Computed values

BAs in No. 216, sheared along [11$\bar{2}$] on the (111) plane with hydrostatic pressure held at 8 GPa, remaining stresses relaxed, stress and strain referenced to the hydrostatically compressed crystal by r2SCAN => d$_{min}$(B–As) at peak stress (neighbor pairs of the unstrained lattice) 2.01 angstrom, d$_{max}$(B–As) at peak stress over pairs that are neighbors at zero strain 2.20 angstrom